Simulation summary

crystal & system & functional & remark & adsorption energy before reaction (negative if bound) [eV] & reaction energy with both reactants and products at infinite separation [eV] & overall reaction energy at the best site found, separated reactants to separated products [eV] & pre-desorption reaction energy, from separated reactants to adsorbed products [eV] & product desorption energy [eV] \\
\hline
α-quartz SiO2(0001) with 9.7 geminal silanols per nm² & reaction O-H* + AlMe3 → O-AlMe2* + CH4 (first ligand exchange), 1.44 nm² cell & rev-vdW-DF2//r²SCAN+rVV10 & not checked against measurements & -0.83 & -1.90 & -2.64 & -2.06 & 0.16 \\